Computed values

PBEsol ΔSCF on r2SCAN+rVV10 geometries predicts that a surface Hf atom (bonded to 4 O and 2 F, and to S of the adsorbate; 1.0 Å below the adsorbate-free surface's top heavy atom) beside intact adsorbed EtSH on HfO2(001) (monoclinic, fluorinated, bridging F: 7.6 nm⁻²) (adsorbate coverage of 0.95 per nm²) (remark: its lab check passed, but had no case like this; one of several forms of this termination; the surface is metastable, as it has a lower form; its calibration, in a metal, may not carry over; less sure for a transition metal in a compound) has a core-level Hf 4f7/2 binding energy (from the vacuum level of the adsorbate-free surface, calibrated to one measured line) of 22.13 eV.